Au (space group Fm3̄m, cubic), Al solute; PBEsol on r2SCAN geometries (remark: the same calculation in r2SCAN missed its lab check on differences between solutes); equilibrium activation energy for diffusion by the vacancy mechanism, relative to its most stable site: 1.10 eV
rutile TiO₂ (space group P4₂/mnm, tetragonal), Ru incorporated on the Ti sublattice, charge +2, spin 1, about C2 symmetry, nucleus: O with 1 Ru at 1.80 Å and 2 Ti at 2.13 Å, 1.8 Å from the atom with the most spin; PBEsol on HSE06 geometries; isotropic ¹⁷O HFCC: -0.94 MHz; uniaxial hyperfine constant b of the oxygen-17 nucleus (A∥ = a + 2b): -9.55 MHz; eQV_zz/h at the ¹⁷O nucleus: -3.15 MHz; Voronoi atomic spin population ρ: 0.110 electrons
bare Ti(0001) substrate, ordered monolayer of the thiol C4H10S (R-SH → RS* + ½ H2, R = butyl), 3.85 molecules per nm², 2 per cell; rev-vdW-DF2 (remark: r2SCAN+rVV10's magnetism here may be an artefact; without spin, though the layer may be magnetic); N_gauche in the tails: 0 per cell; average number of bonds to the surface: 4 per molecule; mean molecule–substrate sulfur–titanium bond distance: 2.55 angstrom
bare W(110), Cl atom (bonded to Si; one of 2 alike) of intact adsorbed Si2Cl6, coverage 0.88 per nm²; r2SCAN ΔSCF on r2SCAN+rVV10 geometries (remark: its lab check passed, but had no case like this; at best metastable, as a reacted form is lower; a charge-transfer final state, so the main line may lie higher); Cl 2p3/2 binding energy (referenced to the Fermi level, calibrated to one measured line): 200.66 eV
CdTe (F-43m) with As on 6.25% of the Te sites (9.0×10²⁰ cm⁻³), periodic array of neutral dopants, at the undoped r2SCAN+rVV10 lattice, no spin-orbit coupling; TASK on r2SCAN geometries (remark: not checked against measurements); ratio of doped to pristine band group velocity at the Fermi level, with supercell folding corrected for: 1; spectral weight of the unfolded band at the Fermi surface: 79 %; relative As weight in the band's Fermi-surface states: 12 %; wavefunction weight of the undoped band on the replaced atom at k_F: 5.2 %
amorphous In-Zn oxide (In:Zn = 1:1), O atom (bonded to 2 In and 2 Zn; 2.86 Å from the defect) at interstitial H (charge -1; as a hydroxyl; nearest metals Zn at 2.4 Å, Zn at 2.5 Å, Zn at 2.8 Å, Zn at 2.8 Å and Zn at 2.8 Å); HSE06 on r2SCAN geometries (remark: such values missed their lab check; a learned potential made the glass; it may ionize in a larger cell; metals trap two of the electrons, and in HSE06 such forms are almost never as stable as charge +1); ¹⁷O NMR quadrupolar coupling parameter C_Q: -1.26 MHz
Mo(CO)₅···HBr precursor complex on the gas-phase oxidative-addition pathway to MoHBr(CO)₅, singlet; ωB97M-V//ωB97X-D3(BJ) (remark: not checked against measurements); enthalpy change from the free reactants at 298 K: -59.4 kJ mol⁻¹
a-Al₂O₃/a-InGaZn₄O₇ stack, O atom (bonded to 1 H at 0.97 Å, 2 Al at 1.90 to 1.92 Å and 1 Zn at 2.22 Å; bonded to the added H; 0.4 Å into the amorphous Al2O3 from the interface) at N on O's site with added H (charge +5; spin moment 1 μB; 1.1 Å into the amorphous InGaZn4O7 from the interface) in a stack; HSE06 ΔSCF (remark: atoms' shifts narrowly missed their lab check; one small model of the interface; the mean of any spin-split line; includes a wider rearrangement of the stack; atoms move off their sites); ΔE_B(O 1s) referenced to the average line position inside the a-Al₂O₃ layer without the defect: 2.70 eV
WO₃ with an amorphous structure, reaction W-O + HF → W-F + H-O of one molecule with one W-O bond, at one 1.71 Å bond picked for a low transition state, with the attacked W bonded to 5 O, and the leaving O to 1 W; transition-state theory on r2SCAN+rVV10 (remark: not checked against measurements; a learned potential made the glass; its cells are open ones, with large voids; the search is unsure in glasses with a metal; rough, as the saddle's unstable mode wasn't resolved; the attacked bond doesn't fully break; a higher saddle may lie on the way; no tunnelling or back reaction); log10 of the rate constant in s⁻¹ from the pre-reaction complex at 400 °C: 11.2; log10 of the reaction rate per bond in s⁻¹ at 400 °C, in equilibrium with the gas at 1 bar: 8.7; log10 of the rate constant in s⁻¹ from the pre-reaction complex at 900 °C: 11.2; log10 of the reaction rate per bond in s⁻¹ at 900 °C, in equilibrium with the gas at 1 bar: 7.2
non-crystalline Al₂O₃ carrying 7.2 fluorine atoms per nm² of surface, Cl atom (bonded to Si, and to Al of the surface) of intact adsorbed SiHCl3, coverage 0.90 per nm²; HSE06 ΔSCF on r2SCAN+rVV10 geometries (remark: not checked against measurements; one small patch, and a learned potential made the glass; the surface is metastable, as it has a lower form; at best metastable, as a reacted form is lower); Cl 2p3/2 binding energy shift relative to Cl bonded to Si in gas-phase SiHCl₃: 0.43 eV
LaCl3(10-10), reaction La* + 3 Cl* + 2 HNMe2(g) → La vacancy + LaCl(NMe2)2(g) + 2 HCl(g) at a top La atom (originally bonded to 8 Cl), 1.96 nm² cell; r2SCAN+rVV10 (remark: this method missed its lab check on which materials etch); ΔE_rxn per atom removed (overall reaction): 7.68 eV
NiSi2 (space group Fm-3m), F trapped at a vacancy of Si, F next to 1 Si and 1 Ni; r²SCAN; QTAIM atomic charge q(F): -0.90 e; F Bader volume: 10.5 Å³
(101) face of α-cristobalite (SiO₂) bearing 4.9 single silanols (≡Si–OH) per square nanometre, reaction Si-O-H* + SiMe3(NMe2) → Si-O-SiMe3* + HNMe2 (next cycle's ligand exchange; following O-H* + SiCl4 → O-SiCl3* + HCl and then O-SiCl3* + H2O → O-SiCl2(OH)* + HCl and then O-SiCl2(OH)* + H2O → O-SiCl(OH)2* + HCl and then O-SiCl(OH)2* + H2O → O-Si(OH)3* + HCl; the grafted Si is bonded to one O of the surface), 1.63 nm² cell; HSE06-D3(BJ)//r2SCAN+rVV10 with a ωB97M-V cluster correction (remark: r2SCAN+rVV10 missed its lab check on barriers; a barrierless path may exist); E(TS) − E(adsorbed reactants): 0.75 eV; relative energy of the TS (separated reactants = 0): -0.24 eV; reverse barrier from the adsorbed products: 1.11 eV
ZB GaAs, Pt incorporated on the Ga sublattice, charge +1, spin 1, about Cs symmetry, nucleus: Pt with 4 As at 2.42 to 2.44 Å, part of the defect and with the most spin; r2SCAN on HSE06 geometries (remark: transition-metal guests' couplings missed their lab check; the ground state is unsure; sensitive to the k-mesh; the orbital term is left out, and may be large; in a test radical the isotropic part was over 25% off the all-electron value); anisotropic ¹⁹⁵Pt hyperfine coupling constant b (A∥ = a + 2b): -90.6 MHz
aqueous cleavage of the Hf-O bond of Hf(OSiH₃)₂(OH)-OSiH₃ (a cluster model of a silicate of Hf) by water, 3 further explicit waters, in pure water, hydrolysis; ωB97M-V/SMD//B3LYP-D4 (remark: this method missed its lab check; the metal has fewer neighbors than in many solids, so may react far more easily than its film; the metal may hold too few waters; ωB97M-V's barriers on metals are below measured ones; forms with a further bridge, which can be much lower, were left out); ΔE‡_elec(gas) contribution to ΔG‡ (25 °C): 42.8 kJ mol⁻¹; continuum solvation contribution to the Gibbs energy of activation at 25 °C: 13.9 kJ mol⁻¹; ΔZPE term of the free-energy barrier ΔG‡ at 25 °C: -1.2 kJ mol⁻¹; thermal correction to ΔH‡ at 25 °C (ZPE not included): -3.9 kJ mol⁻¹; −TΔ‡S (25 °C): 8.5 kJ mol⁻¹
interfacial Si dangling bond with two Si and one Ge neighbours at SiO₂ on Si₀.₇₅Ge₀.₂₅(110) coherently strained to Si, 0.8 Å into the Si0.75Ge0.25 from interface 2, total charge 0, reaction: Si• + H2O → Si-OH + H; r2SCAN+rVV10 (remark: one path at one site in one model; the bonds that change differ from those named; the released atom ends up bonded, not free; not checked against measurements); reverse energy barrier: 0.44 eV
a-InGaZnO (In:Ga:Zn = 2:3:1), O atom (bonded to 2 In and 1 Zn; 3.65 Å from the defect) at interstitial H (charge -1; as H on metal; nearest metals In at 1.9 Å, In at 2.0 Å, Ga at 2.7 Å, In at 3.1 Å and Zn at 3.2 Å); HSE06 on r2SCAN geometries (remark: such values missed their lab check; a learned potential made the glass; usually not the lowest form at this charge; includes a lasting rearrangement of the glass); ¹⁷O NMR quadrupolar coupling parameter C_Q: 3.42 MHz
reaction AlH(N(CH3)2)2* → AlH(N(CH3)2)* + N(CH3)2* on Al-terminated Ni2Al3(10-11); r2SCAN+rVV10//rev-vdW-DF2 (remark: the same calculation in rev-vdW-DF2 missed its lab check); E_a from the adsorbed reactant: 0.72 eV; TS energy vs. gas-phase reactant: -2.71 eV
the reaction (MeCp)* → cyclo[C(CH3)CHCCHCH]* + H* on Al-terminated D023-ZrAl3(110); harmonic transition-state theory on RPBE//rev-vdW-DF2; log10 of the forward rate coefficient in s⁻¹ at 200 °C: 0.0; log10 of the forward rate coefficient in s⁻¹ at 300 °C: 2.2; log10 of the forward rate coefficient in s⁻¹ at 400 °C: 3.8; log10 of the backward rate constant in site⁻¹ s⁻¹ at 300 °C and unit coverages: 3.7
Al (space group Fm3̄m, cubic), substitutional-interstitial W-N pair (W on the Al site), 108-site supercell, 3.50 Å apart, sharing 2 host neighbours, N beside 4 Al; RPBE on rescaled r2SCAN geometries (remark: not checked against measurements; the interaction reaches far, so further shells and periodic images may matter; may not be converged with the k-mesh); E_b (positive if bound): -0.110 eV
wurtzite AlN (space group P63mc), Mg on Al's site next to Y on Al's site, charge +1, spin 1, about C1 symmetry, nucleus: Al with 4 N at 1.86 to 1.90 Å, 3.66 Å from the atom with the most spin; r2SCAN on HSE06 geometries; ²⁷Al nuclear quadrupole coupling constant (NQCC): 4.04 MHz; Voronoi atomic spin population ρ: -0.005 electrons
H elimination from AlH₃(N(CH₃)₃)* on Mo(110) precovered by 10.7 F/nm², yielding AlH₂(N(CH₃)₃)* + H*, 1.12 nm² cell; rev-vdW-DF2 (remark: this method missed its lab check on clean surfaces' barriers; the layer rearranges into a higher form than its reference, and a lower one may exist; an adsorbed state may be short-lived; it may split as it lands; the layer has a lower arrangement that the search missed); E_a from the adsorbed reactant: 0.10 eV
indium in place of an tantalum atom in amorphous Ta₅₀N₃₂O₁₈, mean over sites; r²SCAN (remark: a learned potential made the glass); Bader effective charge of In, positive for electron loss: 0.47 e; Bader volume of In: 15.8 Å³; magnetic moment of the indium atom, m(In): 0 μB; distance between In and the closest atom: 2.21 angstrom
otherwise Cl-covered Si(001)-2×1, band of the antisymmetric Si-Cl stretch of Cl bonded to Si (one mode per cell) at the reacting site after the step SiHCl3(g) → SiHCl2* + Cl* (at the two atoms of one dimer (bare Si and bare Si)), 2.4 nm² cell; r2SCAN+rVV10 (remark: not checked against measurements; the product may have lower forms); surface-normal component of the infrared intensity per cell: 0.0 km/mol
4H-SiC, Mg incorporated on the Si sublattice paired with Cl incorporated on the C sublattice, 4H polytype, charge 0, spin 1/2, on the hexagonal site of C and the quasi-cubic site of Si, about C1 symmetry, nucleus: Si with 3 C at 1.83 Å, 1 Cl at 2.47 Å and 3 Si at 2.61 to 2.64 Å, with the most spin; HSE06; Voronoi atomic spin population ρ: 0.326 electrons; PAW-sphere s spin population of the atom: 0.015 electrons; atomic p spin population ρ_p (PAW sphere): 0.139 electrons; d contribution to the site's PAW-sphere spin magnetisation: 0.014 electrons
tausonite (SrTiO₃), interstitial Pd atom, with the pure elements as reservoirs; rev-vdW-DF2 with HSE06 band edges (remark: a lower state may be missing; not checked against measurements); defect formation energy with E_F halfway between the VBM and CBM: 3.07 eV; stable charge state q at midgap E_F: 2 e
ZnS (space group F4̄3m, cubic), O_S at the S core of the 30° Shockley partial dislocation, Burgers vector 1/6⟨112⟩, line along ⟨110⟩, glide plane (111), core structure: glide set, unreconstructed, one defect per 15.2 Å of line; dielectric-dependent r2SCAN hybrid on r2SCAN geometries (remark: the same calculation in r2SCAN missed its lab check in Si); E_b to the dislocation (q = 0, E_b > 0 attractive): 0.75 eV
indium gallium oxide (amorphous, 1 In per 5 Ga), O atom (bonded to 1 In and 2 Ga; 2.96 Å from the defect) at an O vacancy (charge 0; the missing O was bonded to 4 Ga; nearest metals Ga at 1.9 Å, Ga at 1.9 Å, Ga at 2.4 Å, Ga at 2.8 Å and Ga at 3.1 Å); HSE06 on r2SCAN geometries (remark: such values missed their lab check; a learned potential made the glass; includes a lasting rearrangement of the glass); ¹⁷O NMR quadrupolar coupling parameter C_Q: 6.92 MHz
single In adatom at an A step (with a square microfacet) of Pt(111); transition-state theory on PBEsol (remark: the same calculation in r2SCAN+rVV10 missed its lab check on barriers); step-down hop rate per path at 25 °C: 9e+08 s⁻¹; step-down hop rate per path at 100 °C: 4e+09 s⁻¹; step-down hop rate per path at 250 °C: 2.2e+10 s⁻¹; step-down hop rate per path at 400 °C: 5.7e+10 s⁻¹
InGaZnO₄ (space group P2/m, monoclinic), Ga vacancy paired with Hf incorporated on the In sublattice, with its cations ordered, on the In site with 6 O neighbours at a mean 2.19 Å, net spin 0 μB at charge +2 and 1 μB at charge +1, in a metastable form at charge +2 and +1; r²SCAN (remark: the same atoms are lower as another defect; the spin is unsure; may be a broken-symmetry spin state; such barriers missed their lab check, and real ones can be far lower); ΔE_b for electron capture, q = +2 (classical, from potential energy curves along the configuration coordinate): 0.76 eV; Marcus electron-capture barrier, q = +2: 0.78 eV; classical hole-capture energy barrier from the crossing of the configuration-coordinate curves, initial charge +1: 0.05 eV; Marcus barrier height for hole trapping at the defect with charge +1: 0.05 eV
HfO₂ (space group Pca2₁, orthorhombic), Co hopping between interstitial positions, path: the lowest for long-range travel along one line, charge 0; PBEsol (remark: not checked against measurements); activation energy for migration: 1.57 eV; activation volume for migration (positive when the barrier increases with pressure): 4.3 Å³
bare C54-phase TiSi₂(001), N atom (bonded to 2 C and Ta; N-C 1.43 to 1.45 Å, N-Ta 2.04 Å; one of 4 alike) of intact adsorbed Ta(NMe2)5, coverage 0.64 per nm²; RPBE ΔSCF on r2SCAN+rVV10 geometries (remark: its lab check passed, but had no case like this; the thin slab distorts; the surface is metastable, as it has a lower form; at best metastable, as a reacted form is lower; the hole is probably overscreened in this small cell); N 1s binding energy (referenced to the Fermi level, calibrated to one measured line): 398.52 eV